Simulation summary

We ran harmonic transition-state theory on rev-vdW-DF2 on MoO2I2(ads) → MoOI2(ads) + O(ads) on Mo(321) at an Al precoverage of 5.4 nm⁻² (1.11 nm² cell) (remark: this method missed its lab check on clean surfaces' barriers; it may split as it lands; may be too fast, as any rise to the separated fragments isn't counted) and found that its log10 k_fwd (s⁻¹) at 200 °C is 9.6, its log10 k_fwd (s⁻¹) at 300 °C is 10.2 and its log10 k_fwd (s⁻¹) at 400 °C is 10.6.
We ran harmonic transition-state theory on RPBE//rev-vdW-DF2 on the reaction HfHCp(NH)Cl* → HfCp(NH)Cl* + H* on Hf/N-terminated HfN(100) and found that its log10 k_fwd (s⁻¹) at 200 °C is 4.7, its log10 k_fwd (s⁻¹) at 300 °C is 6.2, its log10 k_fwd (s⁻¹) at 400 °C is 7.2 and its log10 of the backward rate constant in site⁻¹ s⁻¹ at 300 °C and unit coverages is 9.6.
We ran harmonic transition-state theory on RPBE//rev-vdW-DF2 on the reaction Ru(CO)5* → Ru(CO)4* + CO* on Ru(0001) precovered with 3.8 CO per nm² (1.59 nm² cell) (remark: a ligand is bound by another atom than usual; it may split as it lands; the saddle is mainly another motion than the bond's breaking; may be too fast, as any rise to the separated fragments isn't counted) and found that its log10 k_fwd (s⁻¹) at 200 °C is 13.0, its log10 k_fwd (s⁻¹) at 300 °C is 13.1 and its log10 k_fwd (s⁻¹) at 400 °C is 13.1.
When the reaction Zr(CH3)CpCl2* + H* → ZrCpCl2* + CH4* on Al-terminated D023-ZrAl3(110) is calculated with harmonic transition-state theory on optB88-vdW//rev-vdW-DF2 (remark: the same calculation in rev-vdW-DF2 missed its lab check on barriers), the log10 of the forward rate coefficient in s⁻¹ per surface site at 200 °C, for unit coverages of the reactants is 3.8, the log10 of the forward rate coefficient in s⁻¹ per surface site at 300 °C, for unit coverages of the reactants is 5.4, the log10 of the forward rate coefficient in s⁻¹ per surface site at 400 °C, for unit coverages of the reactants is 6.5 and the log10 of the backward rate constant in site⁻¹ s⁻¹ at 300 °C and unit coverages is -2.2.
We ran harmonic transition-state theory on RPBE//rev-vdW-DF2 on the reaction of adsorbed IrF6 with adsorbed B to give adsorbed IrF5 and adsorbed BF on Ir(211) pre-covered with 3.7 B atoms per nm² (1.09 nm² cell) (remark: the barrier may be too high, as the path starts above the reactants' lowest state; may be too fast, as any rise to the separated fragments isn't counted) and found that its log10 of the forward rate coefficient in s⁻¹ per surface site at 200 °C, for unit coverages of the reactants is 5.8, its log10 of the forward rate coefficient in s⁻¹ per surface site at 300 °C, for unit coverages of the reactants is 7.0 and its log10 of the forward rate coefficient in s⁻¹ per surface site at 400 °C, for unit coverages of the reactants is 7.8.
When the reaction Al(CH3CH(CH2)CH3)3Cl* + Ni(tmeda)Cl* → Ni(CH3CH(CH2)CH3)(tmeda)Cl* + Al(CH3CH(CH2)CH3)2Cl* on Al-terminated NiAl(100) (tmeda: tetramethylethylenediamine) is calculated with harmonic transition-state theory on optB88-vdW//rev-vdW-DF2 (remark: the same calculation in rev-vdW-DF2 missed its lab check on barriers; close to its periodic image, so may depend on the cell's size; only an estimate, as no saddle converged), the log10 of the forward rate coefficient in s⁻¹ per surface site at 200 °C, for unit coverages of the reactants is -16.2, the log10 of the forward rate coefficient in s⁻¹ per surface site at 300 °C, for unit coverages of the reactants is -11.2, the log10 of the forward rate coefficient in s⁻¹ per surface site at 400 °C, for unit coverages of the reactants is -7.6 and the log10 of the backward rate constant in site⁻¹ s⁻¹ at 300 °C and unit coverages is 6.6.
When SiClI2(ads) → SiI2(ads) + Cl(ads) on Si-terminated Mo5Si3(110) is calculated with harmonic transition-state theory on optB88-vdW//rev-vdW-DF2 (remark: the same calculation in rev-vdW-DF2 missed its lab check on barriers), the log10 k_fwd (s⁻¹) at 200 °C is 7.3, the log10 k_fwd (s⁻¹) at 300 °C is 8.2, the log10 k_fwd (s⁻¹) at 400 °C is 8.9 and the log10 of the backward rate constant in site⁻¹ s⁻¹ at 300 °C and unit coverages is 1.6.
When the reaction Rh(acac)(cod)* → Rh(acac)* + cod* on Rh(111) precovered with 11.4 Al per nm² (1.57 nm² cell, acac: acetylacetonate, cod: 1,5-cyclooctadiene) is calculated with harmonic transition-state theory on RPBE//rev-vdW-DF2 (remark: a bond is so stretched that an adsorbate may be little more than its pieces; the layer has a lower arrangement that the search missed; the barrier may be far too high, as the path may not begin at the reactant's lowest pose; the saddle has no imaginary mode on a rigid slab; the surface itself rearranges; the search may have missed a lower arrangement of the layer; may be too fast, as any rise to the separated fragments isn't counted), the log10 k_fwd (s⁻¹) at 200 °C is 6.4, the log10 k_fwd (s⁻¹) at 300 °C is 7.8 and the log10 k_fwd (s⁻¹) at 400 °C is 8.8.